DFT results

Compound; Space group; Theory; Calculated Eg^dir [eV]
SrCuSb; P63/mmc; HISS+SOC; 1.107